GaCl in #63 ([001] axis strained by +1.6%, remaining dimensions unchanged) was studied in PET-OMat-S+D3(BJ) (machine-learned potential) (remark: doubtful: it relaxed to a cell whose proportions differ from the given one's by over 8%), where its lowest zone-centre optic mode frequency (negative when imaginary) equals 64.61 cm^-1.
Within PET-OMat-S (machine-learned potential), CuMo5 in #65 (lattice fixed to that of TiMo5) is found to have a lowest zone-centre optic mode frequency (negative when imaginary) of 96.96 cm^-1.
MoNb2TaC4 in #25 was studied in PET-OMat-S (machine-learned potential), where its lowest zone-centre optic mode frequency (negative when imaginary) equals 87.78 cm^-1.
Within MACE-MPA-0 (machine-learned potential), β-MoB in #63 (+0.8% (001) biaxial strain) is found to have a lowest zone-centre optic mode frequency (negative when imaginary) of 162.1 cm^-1.
CsZnAs in P4/nmm was studied in DFT (PBEsol), where its lowest zone-centre optic mode frequency (negative when imaginary) equals 49.40 cm^-1.
MgCd7SSe7 in P3m1 (-1.5% biaxial strain in the (0001) plane, other dimensions held) was studied in r2SCAN meta-GGA, where its lowest zone-centre optic mode frequency (negative when imaginary) equals 16.67 cm^-1.
Within r2SCAN meta-GGA, Al5Bi2AsSb2 in R3m is found to have a lowest zone-centre optic mode frequency (negative when imaginary) of 31.33 cm^-1.
AsSI in #11 was studied in HSE06+D3, where its lowest zone-centre optic mode frequency (negative when imaginary) equals -78.68 cm^-1.